DFT results

Formula & System & Functional & Remark & Result \\
\hline
Ti(0001) [P6$_{3}$/mmc]/Ti$_{2}$AlC(0001) [P6$_{3}$/mmc] & - & r²SCAN+rVV10 & - & interface separation energy 4.40 J m⁻²; shortest nearest-neighbor distance across the interface 2.69 Å; CPD -0.14 eV \\
film of La$_{2}$Sn$_{5}$ on AlSb(001) & - & DFT (r2SCAN) & - & interface energy E$_{int}$ -0.04 J m⁻² \\
Pd dopant on the interfacial Ni site of the NiSi(010)/Si(001) contact & 1.69×10¹⁴ per cm² & hybrid DFT (HSE06) & an idealized interface; the same calculation in r2SCAN failed its lab check & n-type Schottky barrier height 0.69 eV; Schottky barrier height for holes 0.46 eV \\
Se_Ge at the NiGe(010)/Ge(001) interface & 1.55×10¹⁴ per cm² & DFT (r2SCAN) & the Fermi level reaches a band edge; an idealized interface; this method failed its lab check & n-type Schottky barrier height 0.35 eV; Schottky barrier height for holes 0.01 eV \\
Bi$_{2}$Ir$_{2}$O$_{7}$(100) [Fd$\bar{3}$m]/Ba$_{2}$ZrS$_{4}$(001) [I4/mmm] & - & r²SCAN+rVV10 & this method failed a lab check: work of separation & interface separation energy 1.00 J m⁻² \\
CdSiAs$_{2}$(101) [I$\bar{4}$2d]/PbSe(100) [Fm$\bar{3}$m] & - & r²SCAN+rVV10 & - & interface separation energy 0.34 J m⁻²; shortest nearest-neighbor distance across the interface 2.75 Å; interface dipole barrier 0.20 eV \\
ZnSe(110) [F$\bar{4}$3m]/Bi$_{2}$O$_{2}$Te(103) [I4/mmm] & - & r²SCAN+rVV10 & - & interface separation energy 0.53 J m⁻²; shortest nearest-neighbor distance across the interface 1.97 Å; interface dipole barrier 0.67 eV \\
TaC(100) [Fm$\bar{3}$m]/MoS$_{2}$(0001) [R3m] & - & r²SCAN+rVV10 & this method failed a lab check: work of separation & interface separation energy 0.71 J m⁻² \\
crystalline Zr$_{3}$TiN$_{4}$/a-Al$_{2}$O$_{3}$ interface, with 7 interfacial O atoms per nm² & - & DFT (r2SCAN) & a learned potential made the glass; this method failed its lab check & Φ$_{m}$,eff 5.127 eV \\
film of Mo$_{3}$Ga on AlAs(001) & - & DFT (r2SCAN) & - & interface energy E$_{int}$ 1.55 J m⁻² \\
P4/mmm NbRu(110) on Cm B4C(010) & - & r²SCAN+rVV10 & this method failed a lab check: work of separation & interface separation energy 4.78 J m⁻² \\
AlSb(110) [F$\bar{4}$3m]/KPrO$_{2}$(10$\bar{1}$4) [R$\bar{3}$m] & - & r²SCAN+rVV10 with HSE06 band edges & 4f levels left out & valence band step from KPrO$_{2}$ to AlSb 1.87 eV; conduction band step from KPrO$_{2}$ to AlSb -1.60 eV \\
Al0.0625Ga0.9375As0.625P0.375/In0.1875Al0.4375Ga0.375As0.8125P0.1875 on GaAs(001) & - & HSE06 with spin–orbit coupling & - & conduction band step from Al$_{0.0625}$Ga$_{0.9375}$As$_{0.625}$P$_{0.375}$ to In$_{0.1875}$Al$_{0.4375}$Ga$_{0.375}$As$_{0.8125}$P$_{0.1875}$ 0.047 eV; valence band step from In$_{0.1875}$Al$_{0.4375}$Ga$_{0.375}$As$_{0.8125}$P$_{0.1875}$ to Al$_{0.0625}$Ga$_{0.9375}$As$_{0.625}$P$_{0.375}$ 0.134 eV; calculated bandgap of Al$_{0.0625}$Ga$_{0.9375}$As$_{0.625}$P$_{0.375}$ 1.669 eV; calculated bandgap of In$_{0.1875}$Al$_{0.4375}$Ga$_{0.375}$As$_{0.8125}$P$_{0.1875}$ 1.850 eV \\
crystalline IrRu/a-Al$_{2}$O$_{3}$ interface & - & r²SCAN with HSE06 band edges & a learned potential made the glass; doubtful & Schottky barrier height for holes 3.586 eV \\
CaAg(001) [Cmcm]/KZnF$_{3}$(110) [Pm$\bar{3}$m] & - & r²SCAN+rVV10 & this method failed a lab check: work of separation & interface separation energy 1.23 J m⁻² \\
largely disordered HfIr on amorphous HfSiO4 with 7 O/nm² between them & - & r²SCAN with HSE06 band edges & a learned potential made the glass; doubtful & Schottky barrier height for holes 4.653 eV \\
single-layer InSe/NbS$_{2}$ interface & - & r²SCAN+rVV10 & - & unrelaxed work of separation W$_{sep}$ 0.259 J m⁻²; vertical distance between the monolayer and the surface 3.267 Å; contact work function 6.295 eV; ΔE$_{vac}$ on adding the sheet -0.422 eV \\
junction between Al$_{0.9375}$Ga$_{0.0625}$As$_{0.5625}$P$_{0.4375}$ and Ge grown on Ge(110) & - & HSE06 with spin–orbit coupling & - & valence band step from Ge to Al$_{0.9375}$Ga$_{0.0625}$As$_{0.5625}$P$_{0.4375}$ -1.364 eV; calculated bandgap of Al$_{0.9375}$Ga$_{0.0625}$As$_{0.5625}$P$_{0.4375}$ 1.992 eV; calculated bandgap of Ge 0.716 eV \\
Nb$_{3}$Sn(110) [Pm$\bar{3}$n]/InAs(110) [F$\bar{4}$3m] & - & r²SCAN+rVV10 & this method failed a lab check: work of separation & interface separation energy 3.06 J m⁻² \\
TaCo3 on 6H-SiC(0001) & - & r²SCAN with HSE06 band edges & this method failed its lab check & Schottky barrier height for electrons 1.45 eV; Schottky barrier height for holes 1.46 eV \\
Ag(111) on Zr-ended ZrB2(0001) (aluminium diboride structure) & - & r²SCAN+rVV10 & - & work of interfacial separation per unit area 3.23 J m⁻²; W$_{ad}$ (capped at 2γ_metal) 2.48 J m⁻²; Young's contact angle 0 degrees; interface distance d$_{int}$ 2.58 Å \\
Pt(001) coating on Pb-ended PbTiO$_{3}$(100) (tetragonal perovskite structure) & - & r²SCAN+rVV10 with HSE06 band edges & - & Schottky barrier height for electrons 1.65 eV \\
Al(111) [Fm$\bar{3}$m]/CdSe(11$\bar{2}$0) [P6$_{3}$mc] & - & r²SCAN+rVV10 & - & shortest nearest-neighbor distance across the interface 2.51 Å; interface dipole barrier -0.44 eV \\
NiTiO$_{3}$(0001) [R$\bar{3}$]/AcCl$_{3}$(10$\bar{1}$0) [P6$_{3}$/m] & - & r²SCAN+rVV10 with HSE06 band edges & - & valence band step from AcCl$_{3}$ to NiTiO$_{3}$ 0.09 eV; conduction band step from AcCl$_{3}$ to NiTiO$_{3}$ -2.02 eV \\